Calculated properties

## CuRhCa3 in Pmmn, No. 59, (0 0 1) slab, 12.9 Å thick
GAM results
surface formation energy: 0.7 J/m^2

## TlCaSbCl6 in P312, No. 149, (11-20) slab, 7.0 Å thick
HSE06 results
CBM depth below vacuum: 3.2 eV

## Pd3Au4FeMn in Cm, No. 8
PET-OMat-S (machine-learned potential) results
bulk modulus B0: 138 GPa

## 1T-ZrTe2 in P-3m1, No. 164, Ga_Zr defect, Ga doping level: 11.1%
rev-vdW-DF2 results
density of states within about 0.4 eV of the Fermi energy: 0.385 states/eV per atom

## Mo3Ta in P4/mmm, No. 123, vanadium substitutional on molybdenum (site 1 of 4), 1-in-24 replacement
HSE12s results
density of states within about 0.4 eV of the Fermi energy: 0.451 states/eV per atom

## AgCa2 in P-62m, No. 189, (10-10) slab, 14.1 Å thick
r²SCAN+SOC results
vacuum work function: 2.7 eV

## Hf4Ti2Si3Ge in Cm
MACE-MPA-0 (machine-learned potential) results
bulk modulus B0: 144 GPa

## Ti3Se4 in P6_3/m, No. 176, Hf_Ti defect, 1-in-12 replacement
rMS-RPBEl results
remark: doubtful: the average over energy may be far from the value at the Fermi level itself, and can even change the other way
density of states within about 0.4 eV of the Fermi energy: 0.570 states/eV per atom

## ordered TlBr0.8I0.2 in I4/mmm, No. 139
r2SCAN results
CBM effective mass: 0.35 mₑ

## Pt2AuCu in R-3m
PBEsol results
C13: 158.6 GPa
C33: 323.9 GPa
C44: 39.00 GPa
Hill-averaged Poisson ratio: 0.370
polycrystalline longitudinal sound velocity: 4.139 km/s
speed of sound (shear waves, polycrystal): 1.880 km/s

## Pd8Pt2Rh in C2/m, No. 12, (0 0 1) slab, 17.7 Å thick
r2SCAN results
density of states within about 0.2 eV of the Fermi energy: 1.874 states/eV per atom

## CuNi2Co in I-4m2, No. 119, neutral Cu_Ni defect (site 1 of 2), 36-atom host supercell, chemical potentials taken from the elemental phases
r2SCAN results
ΔEf: 0.2 eV

## Y6AsN2S2 in C2/m, No. 12, (1 1 0) slab, 10.6 Å thick
r2SCAN results
density of states within about 0.2 eV of the Fermi energy: 0.432 states/eV per atom

## Mo8Nb2Hf in C2/m, No. 12, (0 0 1) slab, 20.6 Å thick
PBEsol results
density of states within about 0.2 eV of the Fermi energy: 0.723 states/eV per atom

## ZrY2Mg6 in P6/mmm, No. 191
HSE06 results
density of states within about 0.4 eV of the Fermi energy: 0.679 states/eV per atom

## Al4CuCo3 in P2/m, No. 10, (1 1 0) slab, 11.5 Å thick
HSE06 results
vacuum work function: 4.5 eV

## TiCrAl6 in P4/mmm, neutral Cr vacancy, 32-atom cell, from the pure elements
vdW-DF results
remark: doubtful: it includes the strain energy of another functional's geometry
ΔEf: 0.9 eV

## Mg3BN3 in P4/mmm, No. 123, neutral V_Mg defect (5-fold site), 56 atoms/cell
EV93 results
theoretical largest gap near EF: 1.262 eV
theoretical gap between the highest occupied and lowest unoccupied levels: 0.000 eV

## Ba2ScBiO6 in R-3, Cl substituting for O, 1 in 18
WC results
remark: doubtful: it includes the strain energy of another functional's geometry
energy of substitution: 1.3 eV

## BaCuP2O7 in P-1
AM05 results
largest on-site spin moment: 0.000 μB

## ordered In0.4Al0.6P0.8Sb0.2 in R3m, No. 160, (11-20) slab, 8.2 Å thick
TASK results
VBM depth below vacuum: 5.4 eV

## SnZnNb14 in P4/mmm, No. 123, Zr_Nb defect (site 1 of 5), 1-in-28 replacement
r2SCAN results
density of states within about 0.4 eV of the Fermi energy: 1.022 states/eV per atom

## K2NiPbN6O12 in Fm-3, P substituting for N, 1 in 12
PBEsol results
total magnetic moment per cell: 4 μB
largest on-site spin moment: 1.356 μB

## AgAuLa2Mg4 in Amm2, No. 38, (1 1 0) slab, 6.0 Å thick
PBEsol results
surface formation energy: 1.1 J/m^2